Simulation summary

| Crystal | Space group | Theory | 4d orbital population per Pd atom (occupied states) | Centroid of the occupied Pd 4d PDOS (E_F = 0) [eV] | 5d orbital population per Pt atom (occupied states) | Centroid of the occupied Pt 5d PDOS (E_F = 0) [eV] | 4d orbital population per Ag atom (occupied states) | Centroid of the occupied Ag 4d PDOS (E_F = 0) [eV] |
|---|---|---|---|---|---|---|---|---|
| Pd3Pt2Ag | P4/mmm | r²SCAN | 9.3 | -2.52 | 8.9 | -3.06 | 9.8 | -4.28 |